Simulation summary

OH-terminated α-cristobalite SiO2(101) with 4.9 OH nm⁻² as single silanols, reaction O-GeH3* + NH3 → O-GeH2(NH2)* + H2 (co-reactant's ligand exchange; following O-H* + Ge2H6 → O-GeH3* + GeH4; the grafted Ge is bonded to one O of the surface; GeH3 = germyl), computational cell spanning 1.63 nm^2 by transition-state theory on HSE06-D3(BJ)//r2SCAN+rVV10 with a ωB97M-V cluster correction (remark: r2SCAN+rVV10 missed its lab check on barriers) => lg(k/s⁻¹) for passage over the barrier from the adsorbed state at 300 °C -5.6, lg(k/s⁻¹) for passage over the barrier from the adsorbed state at 400 °C -3.3
amorphous Si3N4 with 4.3 NH2 and 4.3 NH per nm², etch step (*N)3SiF + HF(g) + H2O(g) → (*N)2SiF2 + *NH + H2O(g) (HF breaking the Si-N back bond, with H2O as the proton's relay), at the Si that starts bonded to F at 1.61, N at 1.74, N at 1.74 and N at 1.75 Å, whose 1.74 Å bond breaks, 1.16 nm² cell by transition-state theory on HSE06-D3(BJ)//r2SCAN+rVV10 (remark: r2SCAN+rVV10 missed its lab check on barriers; a higher saddle may lie on the way; a lower path may exist; its edge-sharing tetrahedra may be unusually reactive; one patch of a glass that a learned potential made; one site of one small amorphous model; the surface is metastable, as it has a lower form) => log10 of the rate constant in s⁻¹ for passage from the adsorbed state through the TS at 25 °C -26.2, log10 of the rate constant in s⁻¹ for passage from the adsorbed state through the TS at 250 °C -9.1, log10 of the rate constant in s⁻¹ for passage from the adsorbed state through the TS at 600 °C 0.1
adsorbate-free Ge(001)-(2×1), reaction S (adatom) + Ge (top layer) → S (top layer) + Ge (adatom) (an adatom's exchange into the top layer), 2.56 nm² simulation cell by transition-state theory on rev-vdW-DF2//r2SCAN+rVV10 (remark: not checked against measurements) => log10 of the rate constant in s⁻¹ at 300 °C 5.1, log10 of the rate constant in s⁻¹ at 400 °C 6.3, log10 of the rate constant in s⁻¹ at 500 °C 7.2
clean (111) surface of Pt, reaction MoCl5 → MoCl4* + Cl* (dissociative adsorption), 1.07 nm² simulation cell by transition-state theory on r2SCAN+rVV10 (remark: this method missed its lab check on barriers; its electronic state is in doubt) => common logarithm of the rate constant in s⁻¹ for the adsorbed reactant to cross the barrier at 100 °C 10.5, common logarithm of the rate constant in s⁻¹ for the adsorbed reactant to cross the barrier at 200 °C 11.0, common logarithm of the rate constant in s⁻¹ for the adsorbed reactant to cross the barrier at 300 °C 11.4, common logarithm of the rate constant in s⁻¹ for the adsorbed reactant to cross the barrier at 400 °C 11.6
bare α-Al2O3(0001), reaction SiH2(NHtBu)2 → SiH2(NHtBu)* + NHtBu* (dissociative adsorption), 1.37 nm² cell by transition-state theory on rev-vdW-DF2//r2SCAN+rVV10 (remark: r2SCAN+rVV10 missed its lab check on barriers) => lg(k/s⁻¹) for passage over the barrier from the adsorbed state at 100 °C 5.0, lg(k/s⁻¹) for passage over the barrier from the adsorbed state at 200 °C 6.8, lg(k/s⁻¹) for passage over the barrier from the adsorbed state at 300 °C 7.9, lg(k/s⁻¹) for passage over the barrier from the adsorbed state at 400 °C 8.8
clean monoclinic HfO2(-111), reaction N2H4 → NHNH2* + H* (dissociative adsorption), computational cell spanning 1.31 nm^2 by transition-state theory on r2SCAN+rVV10 (remark: this method missed its lab check on barriers; a higher saddle may lie on the way) => lg(k/s⁻¹) for passage over the barrier from the adsorbed state at 100 °C 3.0, lg(k/s⁻¹) for passage over the barrier from the adsorbed state at 200 °C 5.1, lg(k/s⁻¹) for passage over the barrier from the adsorbed state at 300 °C 6.5, lg(k/s⁻¹) for passage over the barrier from the adsorbed state at 400 °C 7.5
(110) ZnF2, ligand transfer F* + Zn(CH3)2 → CH3* + ZnF(CH3), which hands CH3 to a top Zn atom (originally bonded to 5 F), in-plane supercell area: 1.65 nm2 by transition-state theory on r2SCAN+rVV10 (remark: this method missed its lab check on barriers; the products lie above the transition state) => lg(k/s⁻¹) at 150 °C, reactant already adsorbed 10.6, lg(k/s⁻¹) at 250 °C, reactant already adsorbed 10.9, lg(k/s⁻¹) at 350 °C, reactant already adsorbed 11.0
AlN(10-10) surface with every top-layer Al capped by one NH2 and every top-layer N capped by one H, reaction N-H* + N-Ta(NH2)4* → (N)2Ta(NH2)3* + NH3 (condensation; following N-H* + TaCl5 → N-TaCl4* + HCl and then N-TaCl4* + NH3 → N-TaCl3(NH2)* + HCl and then N-TaCl3(NH2)* + NH3 → N-TaCl2(NH2)2* + HCl and then N-TaCl2(NH2)2* + NH3 → N-TaCl(NH2)3* + HCl and then N-TaCl(NH2)3* + NH3 → N-Ta(NH2)4* + HCl; the grafted Ta is bonded to one N of the surface), 0.93 nm² simulation cell by transition-state theory on HSE06-D3(BJ)//r2SCAN+rVV10 (remark: not checked against measurements; a surface group had already gained or lost an atom, unlike in the equation; the products lie above the transition state; the starting fragment isn't quite the equation's) => log₁₀ of the first-order rate constant for crossing the barrier from an intermediate, in s⁻¹, at 100 °C 6.6, log₁₀ of the first-order rate constant for crossing the barrier from an intermediate, in s⁻¹, at 200 °C 7.9, log₁₀ of the first-order rate constant for crossing the barrier from an intermediate, in s⁻¹, at 300 °C 8.7, log₁₀ of the first-order rate constant for crossing the barrier from an intermediate, in s⁻¹, at 400 °C 9.4
hydroxylated bixbyite In2O3(111), with 3.4 bridging OH per nm², reaction (O)2InMe* + H2O → (O)2In(OH)* + CH4 (co-reactant's ligand exchange; following O-H* + InMe3 → O-InMe2* + CH4 and then O-H* + O-InMe2* → (O)2InMe* + CH4; the grafted In is bonded to three O of the surface), 1.78 nm² cell by transition-state theory on ωB97M-V//r2SCAN+rVV10 (remark: r2SCAN+rVV10 missed its lab check on barriers; the barrier may be largely the molecule's release from another site) => common logarithm of the rate constant in s⁻¹ for the adsorbed reactant to cross the barrier at 300 °C -3.2, common logarithm of the rate constant in s⁻¹ for the adsorbed reactant to cross the barrier at 400 °C -0.6
hydroxylated anatase TiO2(001) with 4.7 terminal OH/nm², reaction O-H* + Si2Cl6 → O-Si(SiCl3)Cl2* + HCl (first ligand exchange; SiCl3 = trichlorosilyl), 1.28 nm² simulation cell by transition-state theory on HSE06-D3(BJ)//r2SCAN+rVV10 (remark: r2SCAN+rVV10 missed its lab check on barriers; other bonds change too; the saddle may be that of another motion) => log₁₀ of the first-order rate constant for crossing the barrier from an intermediate, in s⁻¹, at 300 °C 8.1, log₁₀ of the first-order rate constant for crossing the barrier from an intermediate, in s⁻¹, at 400 °C 8.9
H-terminated Ge(100)-(2×1) (one H per dimer atom), etch step (*Ge)2(*GeH)GeH + H2O(g) + H2O(g) → (*Ge)2GeH(OH) + *GeH2 + H2O(g) (H2O breaking the Ge-Ge dimer bond, with a second H2O as the proton's relay), lateral cell size: 1.28 nm² by transition-state theory on rev-vdW-DF2//r2SCAN+rVV10 (remark: r2SCAN+rVV10 missed its lab check on barriers) => log10 of the rate constant in s⁻¹ for passage from the adsorbed state through the TS at 25 °C -7.0, log10 of the rate constant in s⁻¹ for passage from the adsorbed state through the TS at 250 °C 0.6, log10 of the rate constant in s⁻¹ for passage from the adsorbed state through the TS at 600 °C 4.6
beta-ZrF4 (-111), ligand transfer F* + AlCl2(CH3) → Cl* + AlFCl(CH3), which hands Cl to a top Zr atom (originally bonded to 6 F), in-plane supercell area: 1.80 nm2 by transition-state theory on r2SCAN+rVV10 (remark: this method missed its lab check on barriers; a higher saddle may lie on the way; the products lie above the transition state) => lg(k/s⁻¹) at 150 °C, reactant already adsorbed 5.4, lg(k/s⁻¹) at 250 °C, reactant already adsorbed 6.9, lg(k/s⁻¹) at 350 °C, reactant already adsorbed 7.9
clean (111) surface of Cu, reaction OH* → O* + H* (ligand's decomposition on a metal; following H2O → OH* + H), 0.88 nm² simulation cell by transition-state theory on r2SCAN+rVV10 (remark: not checked against measurements) => log10 of the rate constant in s⁻¹ at 100 °C -7.5, log10 of the rate constant in s⁻¹ at 200 °C -3.2, log10 of the rate constant in s⁻¹ at 300 °C -0.4, log10 of the rate constant in s⁻¹ at 400 °C 1.6
H-covered GaN(0001)-2×2 with N adatoms, reaction Ga(CH3)3(g) + H* → Ga(CH3)2* + CH4(g) (exchange with a surface group; the molecule's C atom bonds to the surface group's H atom, and the rest of the molecule stays on the surface) at a surface N adatom, 1.05 nm² cell by transition-state theory on r2SCAN+rVV10 (remark: not checked against measurements; a lower path may exist) => common logarithm of the rate constant in s⁻¹ for the adsorbed reactant to cross the barrier at 700 °C 7.8, common logarithm of the rate constant in s⁻¹ for the adsorbed reactant to cross the barrier at 900 °C 8.7, common logarithm of the rate constant in s⁻¹ for the adsorbed reactant to cross the barrier at 1100 °C 9.3
Cl-terminated Si(100)-(2×1) (one Cl per dimer atom), etch step (*Si)2(*SiCl)SiCl + H2O(g) → (*Si)2SiCl(OH) + *SiHCl (H2O breaking the Si-Si dimer bond), lateral cell size: 1.18 nm² by transition-state theory on HSE06-D3(BJ)//r2SCAN+rVV10 with a ωB97M-V cluster correction (remark: r2SCAN+rVV10 missed its lab check on barriers) => log10 of the rate constant in s⁻¹ for passage from the adsorbed state through the TS at 25 °C -12.9, log10 of the rate constant in s⁻¹ for passage from the adsorbed state through the TS at 250 °C -2.1, log10 of the rate constant in s⁻¹ for passage from the adsorbed state through the TS at 600 °C 3.6
otherwise clean Si(001)-2×1, with one P atom just under the site, reaction SiH2Cl* → SiH2* + Cl* (decomposition of an adsorbed fragment; the group's Cl moves to a surface Si atom that is three or more bonds from its site, and its Si atom bonds to a surface Si atom that is two bonds from its site) at the two atoms of one dimer (Si-SiH2Cl and Si-Cl), 2.36 nm² cell by transition-state theory on HSE06-D3(BJ)//r2SCAN+rVV10 (remark: r2SCAN+rVV10 missed its lab check on barriers; the reference surface relaxed to a lower form) => log10 of the rate coefficient in s⁻¹ for crossing the barrier from the path's starting point at 400 °C 10.2, log10 of the rate coefficient in s⁻¹ for crossing the barrier from the path's starting point at 600 °C 10.6, log10 of the rate coefficient in s⁻¹ for crossing the barrier from the path's starting point at 800 °C 10.9, log10 of the rate coefficient in s⁻¹ for crossing the barrier from the path's starting point at 1000 °C 11.0